{"compound": "TaNbP₂", "space_group": "Imm2", "method": "PET-OMAD-S (machine-learned potential)", "volume [Å³ per atom]": 16}
{"compound": "Si₂CGe", "space_group": "P3m1", "method": "PET-MAD-S 1.6 (machine-learned potential)", "volume [Å³ per atom]": 15}